DFT results

compound	system	functional	remark	vertical level above valence band of Si0.5Ge0.5 (charge +1 to 0) [eV]	relaxation energy after the vertical transition (charge +1 to 0) [eV]	vertical level above valence band of Si0.5Ge0.5 (charge 0 to +1) [eV]	relaxation energy after the vertical transition (charge 0 to +1) [eV]	mass-weighted displacement ΔQ between the charge states (+1/0) [amu^½ Å]
V_Ge near the SiO2/Si0.5Ge0.5(001) interface with Si0.5Ge0.5 coherently strained to Si	9.0 Å from interface 2 on the Si0.5Ge0.5 side, at a site with 2 Ge and 2 Si nearest neighbours	HSE06	one site in one model; one charge is only metastable; a nearby site is lower; a lower state of another sort isn't counted; this method missed its lab check	0.00	0.28	-0.54	0.25	7.5